DFT results

hybrid DFT (HSE06) run on O vacancy near the interface of HfO2/SiO2 on Si(001), 0.3 Å into the Si from interface 1, the upper (001) face of Si against SiO2, total charge 0, reaction: Si-Si + H2O → Si-OH + H-Si (remark: one path at one site in one model; the molecule starts bonded to another atom; not checked against measurements) finished: ΔE_IS vs. neutral site + H2O(g) = -1.45 eV